Computed values

r2SCAN ΔSCF on r2SCAN+rVV10 geometries predicts that a Ta atom (in C12H29N3Ta; bonded to 3 N, and to 3 O of the surface) of the adsorbed product of the step O-H* + Ta(NtBu)(NEt2)3 → O-Ta(NtBu)(NEt2)2* + HNEt2 on hydroxylated monoclinic HfO2 (001) facet with 7.6 μ-OH groups per nm² (0.95 nm⁻² coverage) (remark: not checked against measurements; the product may have lower forms; less sure for a transition metal in a compound) has a core-level Ta 4f7/2 binding-energy shift (relative to Ta bonded to 4 N in gaseous Ta(NtBu)(NEt2)3) of 0.48 eV, an initial-state part of the Ta 4f7/2 shift (relative to Ta bonded to 4 N in gaseous Ta(NtBu)(NEt2)3) of 1.30 eV and a final-state (screening) part of the Ta 4f7/2 shift (relative to Ta bonded to 4 N in gaseous Ta(NtBu)(NEt2)3) of -0.82 eV.
PBEsol ΔSCF on r2SCAN+rVV10 geometries predicts that a surface Ta atom (bonded to 5 N, and to Cl of the adsorbate; 0.5 Å below the adsorbate-free surface's top heavy atom; one of 4 alike) beside reacted GeCl4 (split into Cl2Ge (on Ta) and 2 × Cl (on Ta)) on distorted cubic TaN(100) without adsorbates (0.65 nm⁻² coverage) (remark: its lab check passed, but had no case like this; the thin slab distorts; the surface is metastable, as it has a lower form; the slab is probably too thin, so it may be 0.4 eV off; other products may be lower) has a Ta 4f7/2 relative binding energy (substrate line set to zero) of -0.01 eV.